DFT results

With DFT (r2SCAN), we obtain for monoclinic Ba4Sr3MgGe4 in Pm (at the lattice parameters of Ba4Sr3MgSi4) a calculated smallest direct gap of 0.320 eV.
Calculations on C4H12P10S8 in P-1 (at 1 GPa) with HSE06+D3(BJ) yield a calculated smallest direct gap of 1.027 eV.